Simulation summary

Mg3CdF8 (Cmcm) by DFT-PBE -> ΔE relative to the Pmmm configuration -18.91 meV/atom
Fe2CoCu (I4/mmm) by DFT (r2SCAN) (remark: doubtful: it includes the strain energy of another functional's geometry) -> ΔE relative to the Pmmm configuration -42.81 meV/atom
SnPb3SSe2Te (Fmmm) by DFT-PBEsol -> ΔE relative to the Pmmm configuration 5.315 meV/atom
Ti2CdPb (P4/mmm) by PET-OMAD-S (machine-learned potential) -> ΔE relative to the Pmmm configuration -26.85 meV/atom
Ti2CdSi (Imma) by PBE+rVV10L (remark: doubtful: it includes the strain energy of another functional's geometry) -> ΔE relative to the Pmmm configuration 1.542 meV/atom
Cs2Pb2Cl3Br3 (P-4m2) by PET-OMAD-S (machine-learned potential) -> ΔE relative to the Pmmm configuration 6.799 meV/atom
NaRb3H4 (C2) by DFT (r2SCAN) -> ΔE relative to the Pmmm configuration -8.047 meV/atom
TiAl (Pmmm), P4/mmm ordering by PET-OMat-S (machine-learned potential) -> ΔE relative to the Pmmm configuration -194.0 meV/atom
Sc3InN4 (C2/c) by DFT-PBE (remark: doubtful: it includes the strain energy of another functional's geometry) -> ΔE relative to the Pmmm configuration -8.269 meV/atom
CsGeI2Br (Fmmm) by DFT (LDA) (remark: doubtful: it includes the strain energy of another functional's geometry) -> ΔE relative to the Pmmm configuration 13.46 meV/atom
Hf3Ti5N8 (P4/mmm) by BLYP (remark: doubtful: it includes the strain energy of another functional's geometry) -> ΔE relative to the Pmmm configuration 1.750 meV/atom
Fe2PtPd (P4/mmm) by optB88-vdW (remark: doubtful: it includes the strain energy of another functional's geometry) -> ΔE relative to the Pmmm configuration -1.337 meV/atom
CsCdI2Br (Pmm2) by DFT (LDA) -> ΔE relative to the Pmmm configuration 12.18 meV/atom
SnGeSi2O8 (Amm2) by WC (remark: doubtful: it includes the strain energy of another functional's geometry) -> ΔE relative to the Pmmm configuration -10.53 meV/atom
IrRh (P4/mmm) by PET-OMat-S (machine-learned potential) -> ΔE relative to the Pmmm configuration -4.271 meV/atom
Co3Ni3Cd2N2 (P4mm) by DFT (LDA) (remark: doubtful: it includes the strain energy of another functional's geometry) -> ΔE relative to the Pmmm configuration -6.103 meV/atom